[HSE06] L12 Ir3V, palladium atom occupying a vanadium lattice site (Pd_V), on 1 of 8 sublattice sites: substitution energy = 3.25 eV
[r²SCAN] B4Co4MgSc (space group P4/mmm), zinc atom occupying a magnesium lattice site (ZnMg), on 1 of 4 sublattice sites: substitution energy = 0.81 eV
[HSE06] Mg2Sb2Zn (space group P3m1), cadmium atom occupying a zinc lattice site (CdZn), on 1 of 9 sublattice sites: substitution energy = -0.03 eV
[PET-OMat-S (machine-learned potential)] AlY4Zn3 (space group Pmmm), calcium atom occupying an yttrium lattice site (CaY) (next to 2 Al and 6 Zn), on 1 of 16 sublattice sites: substitution energy = 0.36 eV